DFT results

At the r2SCAN+SOC level, tetragonal W4Pt5Cu(110) (P4/mmm, #123) (7.7 Å thick film) shows a work function of 4.9 eV.
At the SG4 level, a film, in (010) orientation, of MgPdF4 (film thickness ca. 13 Å, Miller indices {110} referred to the underlying tetragonal lattice) shows a work function of 6.1 eV.
According to r2SCAN+rVV10, the (11-20) surface of LaZnSi (P63/mmc) (8.3 Å film) has a work function of 3.5 eV.
According to DFT-PBEsol, tetragonal Hf5Ru4In(110) (P4/mmm, #123) (9.0 Å thick film) has a work function of 4.4 eV.
At the DFT-r2SCAN level, MAX-phase Ti2GaC(10-10) (10.5 Å thick film) shows a work function of 3.8 eV.
At the DFT-PBEsol level, orthorhombic Sc3P2(010) (Pnma, #62) (3.7 Å thick film) shows a work function of 3.1 eV.
According to DFT-PBEsol, the (001) surface of YAu2 (I4/mmm) (13.4 Å film) has a work function of 4.8 eV.
According to DFT-PBEsol, a film, in (001) orientation, of Li2CuSn2 (≈10 Å thick, Li → Zn substitution at the outermost Li sites) has a work function of 4.4 eV.
According to DFT-HSE06, the (100) surface of CaRh2GaSi (P4/nmm) (6.2 Å film) has a work function of 4.2 eV.
According to DFT-HSE06, a (001) film of Au5Cu4 (about 7 Å thick, with Zn for the outermost Au) has a work function of 4.0 eV.
According to rev-vdW-DF2, orthorhombic TiTaMo2(110) (Cmcm, #63) (10.3 Å thick film) has a work function of 4.3 eV.
According to HSE03+SOC, the (100) surface of AuAl (I4/mcm) (13.1 Å film) has a work function of 4.1 eV.
According to DFT-r2SCAN, the (110) surface of La3ZnIn2 (P4/mmm) (10.6 Å film) has a work function of 2.9 eV.
At the DFT (LDA) level, an ultrathin sheet of trigonal Nb2CSTe (P3m1, #156) (1-layer-thick film) (remark: doubtful) shows a work function of 6.0 eV.
At the rev-vdW-DF2 level, the (110) surface of Hf2VC3 (I4/mmm) (6.7 Å film) shows a work function of 4.0 eV.
According to WC, the (110) surface of Ir2AuZn3 (P4/mmm) (4.4 Å film) has a work function of 4.9 eV.
At the DFT (LDA) level, the (001) surface of Cr2ZrS4 (C2/m) (5.4 Å film) shows a work function of 4.9 eV.
According to DFT-r2SCAN, a (111) film of Cu3Sn (about 9 Å thick, with Al for the outermost Sn) has a work function of 4.8 eV.
According to PBEsol+D3(BJ), monoclinic BaAuO2(110) (C2/m, #12) (20.6 Å thick film) has a work function of 5.0 eV.
At the DFT-PBEsol level, cubic MgZrPtPd(110) (F-43m, #216) (13.7 Å thick film) shows a work function of 4.0 eV.
According to MS-B86bl, orthorhombic AgSn5(010) (Cmmm, #65) (7.3 Å thick film) has a work function of 3.9 eV.
At the DFT-PBEsol level, hexagonal MoPt3Ni3(0001) (P6_3/m, #176) (10.7 Å thick film) shows a work function of 5.4 eV.
At the DFT-HSE06 level, orthorhombic La3Pd(110) (Cmcm, #63) (3.7 Å thick film) shows a work function of 2.6 eV.
At the DFT-r2SCAN level, a film, in (100) orientation, of iridium monoboride (IrB) (~8 Å thick) shows a work function of 5.2 eV.